First-principles data

MgSn5O6 (space group P4mm) (biaxially strained by -0.8% in the (001) plane) was studied in r2SCAN+D3(BJ), where its out-of-plane strain ε_⊥ for the (001) orientation equals 0.729 %. TiAl (titanium aluminide) (space group P-6m2) was studied in DFT-PBE, where its lattice parameter along the a axis equals 2.883 Å, its c equals 4.645 Å, its crystal density equals 3.719 g cm⁻³, its avg. NN distance r_NN equals 2.857 Å, its shortest bond length from Ti to its first coordination sphere equals 2.857 Å and its maximum first-shell bond length around titanium equals 2.883 Å. When TiAl (P4/mmm) is measured, the density is 3.8 g/cm³ (stoichiometric binary). ordered Hf0.4Ti0.6N (space group C2/m) (-2.4% biaxial (001) strain at constant perpendicular cell length) was studied in WC, where its electronic DOS in a window of about ±0.2 eV centered on the Fermi energy equals 0.378 states/eV per atom, its total energy per atom referenced to zero strain equals 26.66 meV/atom and its mean in-plane stress σ_∥ (positive = tensile) equals -18.36 GPa. ordered Ge0.5Sn0.5O (space group P4mm) was studied in rev-vdW-DF2, where its cell volume per atom equals 16.0 A^3/atom. Within DFT-PBE, Hg2SSe (space group P-4m2) is found to have a crystal density of 7.362 g cm⁻³, an avg. NN distance r_NN of 2.637 Å, a lattice parameter along the a axis of 4.337 Å, a c of 6.142 Å and an average distance from the Hg site to its 4 nearest neighbors of 2.658 Å. ordered Sc0.5Ga0.25Al0.25N (space group P3m1) was studied in PET-OMAD-S+D3(BJ) (machine-learned potential) (remark: without LO-TO splitting), where its highest phonon wavenumber at q = 0 (without LO–TO splitting) equals 748 cm^-1. rhombohedral aluminum carbide (uniaxial strain ε = +2% along [0001]) was studied in MACE-MPA-0 (machine-learned potential), where its total energy per atom referenced to zero strain equals 3.784 meV/atom and its stress along the uniaxial loading direction (positive for tension) equals 5.083 GPa. Within CHGNet 0.3.0 (machine-learned potential), ordered Cd0.75Zn0.25Te (space group P-43m) is found to have a cell volume per atom of 34.5 A^3/atom. Within PBE0@PBE, rhombohedral molybdenum disulphide (biaxially strained by +0.75% in the (0001) plane) is found to have a theoretical smallest direct gap of 2.829 eV. A sheet of HgZnCl4 (+3% uniaxial strain in its plane, at right angles to a shortest lattice vector) was studied in HSE06@PBE, where its E_vac − E_CBM equals 4.63 eV. Within DFT-PBEsol, SnPb3TeSe3 (space group Cm) is found to have a heat of formation of -0.46 eV atom⁻¹. Within mBJ, HgSiO3 (space group C2/m) (at a pressure of 4 GPa) is found to have a theoretical E_gap of 1.66 eV.